formula & symmetry & case & method & computed E_g [eV] \\
\hline
tetragonal LaFeSn3(100) surface & I4mm & slab thickness = 9.3 Å & HSE & 0.00 \\